First-principles data

Task: estimate the r2SCAN result for an extra Ni atom in amorphous HfSiO4 (charge +1, mean over cells' lowest sites) (remark: this method missed its lab check; a learned potential made the glass).
Answer: nearest-neighbour distance from Ni 1.94 angstrom

Q: What does r2SCAN give for an additional nickel atom in the amorphous LaAlO3 matrix (for q = +2, averaged over cells with only the lowest-energy site of each counted) (remark: this method missed its lab check; a learned potential made the glass)?
A: The nearest-neighbour distance from Ni is 1.89 angstrom.

Q: What does r2SCAN give for Ni on In's site at the In core of the 30° Shockley partial in InP (space group F-43m) (Burgers vector 1/6⟨112⟩, line along ⟨110⟩, glide plane (111), core structure: glide set, with its core atoms paired along the line, one defect per 16.7 Å of line)?
A: The Ni nearest-neighbour distance at the dislocation core (q = 0) is 2.19 angstrom, the Löwdin atomic charge of Ni at the dislocation core (defect charge state 0) is 0.65 e, the Hirshfeld moment on the Ni atom at the dislocation core (q = 0) is 0.75 μ_B, the distance of the lowest-energy site from the dislocation core centre, charge state 0 is 0.7 angstrom and the excess Voronoi volume of its most stable site in the clean dislocation core, for charge state 0 is 4.2 %.

Q: What does r2SCAN give for one additional Ni atom in an amorphous SiOₓ network with x = 1.75 (for q = +2, averaged over cells with only the lowest-energy site of each counted) (remark: this method missed its lab check; the glass is a bond-switching model)?
A: The nearest-neighbour distance from Ni is 1.97 angstrom.

Task: estimate the r2SCAN result for an additional nickel atom in the amorphous Al3O3N matrix (for q = +1, averaged over cells with only the lowest-energy site of each counted) (remark: this method missed its lab check; a learned potential made the glass).
Answer: nearest-neighbour distance from Ni 1.94 angstrom